Simulation summary

With r²SCAN, we obtain for lanthanum scandium oxide (LaSc₂O₄) (space group Cmcm) a lanthanum 5d density of states at the Fermi energy per eV per lanthanum atom of 0.31, a lanthanum 4f density of states at the Fermi energy per eV per lanthanum atom of 0.15, a scandium 3d density of states at the Fermi energy per eV per scandium atom of 0.39 and an oxygen 2p density of states at the Fermi energy per eV per oxygen atom of 0.026. With r²SCAN, we obtain for CaCu₂GeSi (space group I4mm) a calcium 3d density of states at the Fermi energy per eV per calcium atom of 0.23, a copper 3d density of states at the Fermi energy per eV per copper atom of 0.12, a germanium 4s density of states at the Fermi energy per eV per germanium atom of 0.036, a germanium 4p density of states at the Fermi energy per eV per germanium atom of 0.40 and a silicon 3p density of states at the Fermi energy per eV per silicon atom of 0.35. Calculations on intermetallic CaLa₅Mg₄ (space group P4/mmm) with r²SCAN yield a calcium 3d density of states at the Fermi energy per eV per calcium atom of 0.34, a lanthanum 5d density of states at the Fermi energy per eV per lanthanum atom of 1.20 and a lanthanum 4f density of states at the Fermi energy per eV per lanthanum atom of 0.11. Calculations on gallium rhodium oxide (GaRh₃O₆) (space group P2/m) with r²SCAN yield a gallium 4s density of states at the Fermi energy per eV per gallium atom of 0.024, a gallium 4p density of states at the Fermi energy per eV per gallium atom of 0.019, a rhodium 4d density of states at the Fermi energy per eV per rhodium atom of 0.40 and an oxygen 2p density of states at the Fermi energy per eV per oxygen atom of 0.10.